tetragonal CrGdO$_4$ [I4$_1$22]
functional: r²SCAN+U
basal-plane hole effective mass: 12 m0
hole effective mass along c: 2.7 m0

tetragonal BiLaNaKO$_5$ [P4/nmm]
functional: DFT (r2SCAN)
energy above the convex hull: 22 meV per atom
cohesive energy: 4.53 eV per atom
volumetric mass density: 5.46 g/cc
ΔE$_f$ with SOC: -2.004 eV per atom

rhombohedral Y$_8$Sb$_4$AsSe$_3$ [R$\bar{3}$m]
functional: r²SCAN+rVV10
avg. Bader charge (Y): 1.74 e
avg. Bader charge (Sb): -1.81 e
avg. Bader charge (As): -1.96 e
avg. Bader charge (Se): -1.57 e

cubic Np$_3$CdK$_4$O$_{12}$ [Im$\bar{3}$m]
functional: r²SCAN+U
average QTAIM atomic volume of K: 18.2 Å³
average QTAIM atomic volume of Cd: 14.7 Å³
average QTAIM atomic volume of Np: 13.8 Å³
average QTAIM atomic volume of O: 14.9 Å³

Nb2CrB2 [P4/mbm]
functional: DFT (r2SCAN)
enthalpy of formation: -0.66 eV per atom

rhombohedral Sn$_3$PtS$_8$ [R$\bar{3}$m]
functional: r²SCAN+rVV10
bulk/shear modulus ratio: 1.55
v$_l$: 3.72 km s⁻¹
transverse acoustic velocity: 2.19 km s⁻¹
mean sound velocity v$_m$: 2.43 km s⁻¹
T$_D$: 256 K
minimal lattice thermal conductivity (k$_{min}$): 0.57 W/(m K)

orthorhombic Bi$_2$Rh$_2$NbLa [Pmn2$_1$]
functional: DFT (r2SCAN)
average QTAIM atomic volume of La: 22.5 Å³
average QTAIM atomic volume of Nb: 16.7 Å³
average QTAIM atomic volume of Rh: 22.3 Å³
average QTAIM atomic volume of Bi: 29.3 Å³

Li3Mg2OsO6 [C2/m]
functional: DFT (r2SCAN)
Os 5d orbital occupancy per atom: 5.3
mean energy of the filled osmium 5d states measured from the valence band edge: -4.44 eV
O 2p orbital occupancy per atom: 5.2
mean energy of the filled oxygen 2p states measured from the valence band edge: -3.53 eV

tetragonal Ga$_5$PdIr$_4$ [P4/mmm]
functional: DFT (r2SCAN)
resistivity × MFP, worst axis: 17.4 ×10⁻¹⁶ Ω m²

C6H20BGaO [P-1]
functional: r²SCAN + spin-orbit coupling
spin splitting of the valence band: 0.00 meV
valence-band spin-splitting strength α$_v$: 0.00 eV Å
spin-splitting energy ΔE (CB): 0.00 meV
conduction-band spin-splitting coefficient α: 0.00 eV Å

RuOsSb4 [P2/m]
functional: DFT (r2SCAN)
energy offset between the first and second valence bands: 0.07 eV

cubic CrPTe [P2$_1$3]
functional: r²SCAN shifted to the HSE06 gap
linear absorption coefficient (direct transitions, 589 nm): 26 per μm
photovoltaic efficiency limit of a 0.5 μm film from direct optical transitions: 20.4 %

monoclinic PaTl$_3$F$_7$ [Cm]
functional: DFT (r2SCAN)
DOS effective mass m$_d$* of the conduction band: 1.6 m0
conduction band effective density of states N$_c$ at 300 K: 5.1e+19 per cm³
spacing of the two lowest conduction bands in the spin channel of the CBM: 0.45 eV
energy offset to the CBM of the other spin channel: 0.02 eV
effective hole mass for density of states calculations: 23 m0
hole effective density of states (Nv) at 300 K: 2.7e+21 per cm³

tetragonal MoPa$_2$Si$_2$ [P4/mbm]
functional: DFT (r2SCAN)
resistivity × MFP, worst axis: 17.8 ×10⁻¹⁶ Ω m²

PdCuAs [I4mm]
functional: DFT (r2SCAN)
average QTAIM atomic volume of Pd: 15.9 Å³
average QTAIM atomic volume of Cu: 11.5 Å³
average QTAIM atomic volume of As: 16.5 Å³

monoclinic Co$_2$TeO$_3$ [C2/c]
functional: r²SCAN+U
O 2p orbital occupancy per atom: 5.1
mean energy of the filled oxygen 2p states measured from the valence band edge: -5.08 eV